α-cristobalite SiO₂(101) slab with single (Q3) silanols at a coverage of 4.9 nm⁻², O atom (in CH3O3S; bonded to S; accepting 2 H bonds from O) of the adsorbed product of the step OH* + MeSO3H → O3SMe* + H2O, adsorbed at a surface density of 0.61 × 10¹⁴ per cm² by r²SCAN on r²SCAN+rVV10 geometries (remark: the product may have lower forms) → Bader charge of O (ground state) -1.36 e, Bader charge of O (with the core hole, counting its charge) -0.76 e, adsorbate's gain of Bader electrons with the core hole (which overstates the charge transfer) 0.11